Computed values

the reaction Al(C2H5)2(Cp)* → Al(C2H5)2* + (Cp)* on Al-terminated NiAl(100) was studied in optB88-vdW//rev-vdW-DF2 (remark: the same calculation in rev-vdW-DF2 missed its lab check; an adsorbate's ring lies on the surface, and has nearly left its metal; no saddle was found on the path), where its maximum energy along the proposed reaction path, relative to the adsorbed reactant equals 0.22 eV.
The point defect La_Zr in zircon (ZrSiO4) (total magnetic moment 1 μB for q = 0 and 0 μB for q = -1) was studied in r2SCAN (remark: depends on the cell's size; less sure for a partly filled level; from an extrapolated curve; such values missed their lab check), where its energy released on relaxing charge state 0 from the equilibrium geometry of charge state -1 to its own equals 0.33 eV and its Huang–Rhys factor on the q = 0 potential energy surface, starting from the q = -1 structure equals 3.9.
The point defect Sr_Al in aluminium nitride (AlN) (total magnetic moment 2 μB for q = +1 and 1 μB for q = 0) was studied in DD-r2SCAN (remark: such barriers missed their lab check, and real ones can be far lower), where its non-radiative hole-capture barrier by Marcus theory, starting from charge state 0 equals 0.05 eV.
An ordered monolayer of the phosphonic acid C2H7O3P (R-PO(OH)2 → RPO3H* + H*, R = ethyl, H* on a surface anion) on uncovered (110) surface of TiO2 with the rutile structure was studied in BEEF-vdW on rev-vdW-DF2 geometries (remark: not checked against measurements; sensitive to the slab's thickness; a small difference, which magnifies errors; at one density or more, protons moved, so the layer isn't quite the equation's product), where its reaction energy ΔEr per molecule inserted into the monolayer (from 2.61 to 3.49 molecules/nm², negative if downhill) equals -1.1 eV.
Within PBEsol, the band of the Si-O stretch of OH bonded to Si (mixed with the bend of OH bonded to Si; the highest in wavenumber of 3 such; one mode per cell) at the reacting site after the step O-H* + HfCl4 → O-HfCl3* + HCl on amorphous SiO2 surface carrying 4.1 × 10¹⁴ OH/cm² (A_cell = 1.5 nm²) (remark: such values missed their lab check in r2SCAN+rVV10; one small patch, and a learned potential made the glass; the product may have lower forms) is found to have a harmonic vibrational wavenumber ν̃ of 1052 cm⁻¹.
The point defect N_O in θ-aluminium oxide (O site with 3 Al ligands, mean bond length 1.79 Å, net spin moment 1 μB when the charge is 0 and 0 μB when it is -1, metastable geometry at charge -1) was studied in HSE06 (remark: such values missed their lab check), where its energy released on relaxing charge state 0 from the equilibrium geometry of charge state -1 to its own equals 1.29 eV, its Huang–Rhys factor on the q = 0 potential energy surface, starting from the q = -1 structure equals 18, its effective phonon energy ħΩ in charge state 0, along the 0/-1 configuration coordinate equals 65 meV, its energy released on relaxing charge state -1 from the equilibrium geometry of charge state 0 to its own equals 1.33 eV, its Huang–Rhys factor on the q = -1 potential energy surface, starting from the q = 0 structure equals 18 and its effective phonon energy ħΩ in charge state -1, along the 0/-1 configuration coordinate equals 68 meV.
The Se_As-V_Ga complex in gallium monoarsenide (GaAs) (0 charge state, spin-1, near-Cs symmetry) was studied in PBEsol on HSE06 geometries (remark: the ground state is unsure), where its spin population summed over all As atoms equals 1.63 electrons, its spin population summed over all Ga atoms equals 0.35 electrons and its spin population summed over all Se atoms equals 0.02 electrons.
Within TASK, 2 H at a regular As–As bond near the interface of Al2O3 on GaAs(001) with an As-terminated surface (in the GaAs, 1.0 Å away from interface 1 with Al2O3, top (001) face, arsenic termination) (remark: one site in one model; shallow levels aren't counted) is found to have a stable charge state across the GaAs band gap of 0.00 e.
An O atom (bonded to 2 In and 1 Ga at 1.86 to 2.06 Å) in amorphous In-Ga mixed oxide with a molar In-to-Ga ratio of 1:1 (defect-free quenched configuration #7) was studied in r2SCAN with semicore states (remark: such values missed their lab check; a learned potential made the glass), where its electric quadrupole coupling constant C_Q of the O-17 nucleus equals 5.41 MHz.
The ligand transfer F* + HCOOH → HCOO* + HF, which hands HCOO to a top Zr atom (originally bonded to 6 F) on β-phase ZrF4(-111) (A = 1.80 nm² per surface cell) was studied in rev-vdW-DF2//r2SCAN+rVV10 (remark: r2SCAN+rVV10 missed its lab check on barriers; the barrier may be largely the molecule's release from another site; the saddle may be that of another motion), where its energy barrier from the adsorbed state equals 1.43 eV, its TS energy relative to separated reactants equals 0.40 eV and its activation energy of the reverse reaction, measured from the adsorbed products equals 0.00 eV.
Within ωB97M-V//ωB97X-D3(BJ), Mn(OH)(CH3C(NCH3)2) + e⁻ → Mn(OH) + [CH3C(NCH3)2]⁺ (rearranged) + 2 e⁻, gas phase (Me-amd: N,N'-dimethylacetamidinato) (remark: not checked against measurements) is found to have a reaction threshold energy from thermochemistry at 0 K of 12.08 eV.
Within LAK on r2SCAN geometries, an O atom (bonded to 2 In and 1 Zn; 2.94 Å from the defect) at an O vacancy (charge 0; the missing O was bonded to 2 In and 1 Ga; nearest metals In at 1.6 Å, Ga at 1.7 Å, In at 2.4 Å, Zn at 3.3 Å and In at 3.6 Å) in amorphous In-Ga-Zn oxide (In:Ga:Zn = 5:1:6) (remark: such values missed their lab check; a learned potential made the glass; it may ionize in a larger cell) is found to have an electric quadrupole coupling constant C_Q of the O-17 nucleus of 3.95 MHz.
An O atom (bonded to 4 Zn; 3.22 Å from the defect) at an O vacancy (charge +2; the missing O was bonded to 1 Ga and 2 Zn; nearest metals Zn at 2.3 Å, Zn at 2.4 Å, Zn at 2.9 Å, Ga at 3.0 Å and Ga at 3.1 Å) in a-InGaZnO (In:Ga:Zn = 1:3:6) was studied in r2SCAN (remark: not checked against measurements; a learned potential made the glass; includes a lasting rearrangement of the glass; without the cell's charged background, about 0.2 eV higher per unit of positive charge; with the core hole its sign may differ), where its initial-state O 1s core-level shift (CLS) from the mean O binding energy in the defect-free film equals 0.21 eV and its initial-state O 1s core-level binding energy shift relative to the same atom in the defect-free structure equals 0.23 eV.
Within PBEsol, interstitial O next to a vacancy of Ru in RuAl [Pm-3m] (in a hole beside the vacant site) (remark: not checked against measurements; a lower pair with a displaced host atom isn't counted) is found to have a relative formation energy of O (most stable site = 0) under extreme Ru-rich conditions, at which a native defect forms at no energy cost of 1.27 eV, a relative formation energy of O (most stable site = 0) under extreme Al-rich conditions, at which a native defect forms at no energy cost of 0.13 eV and a ΔEf relative to the most stable O site (midpoint chemical potentials) of 0.70 eV.
An O atom (bonded to 3 In; 3.06 Å from the defect) at interstitial H (charge -1; as a hydroxyl; nearest metals Zn at 2.6 Å, In at 2.6 Å, In at 2.9 Å, In at 2.9 Å and In at 3.0 Å) in a-InGaZnO (In:Ga:Zn = 2:1:2) was studied in HSE06 on r2SCAN geometries (remark: such values missed their lab check; a learned potential made the glass; it may ionize in a larger cell; metals trap two of the electrons, and in HSE06 such forms are almost never as stable as charge +1), where its electric quadrupole coupling constant C_Q of the O-17 nucleus equals 5.80 MHz.
RuO4 on non-crystalline HfO2 with 6.7 F per nm² (non-dissociative adsorption, θ = 0.84 nm⁻²) was studied in RPBE-D3//r2SCAN+rVV10 (remark: not checked against measurements; the gap nearly closes, so it's sensitive to the cell and method; one small patch, and a learned potential made the glass; the surface is metastable, as it has a lower form), where its electronic adsorption energy ΔE_ads, exothermic negative equals -0.76 eV.